Calculated properties

1T-PtS2 in P-3m1 | r2SCAN+D4 | net magnetic moment: 0.00 μB per atom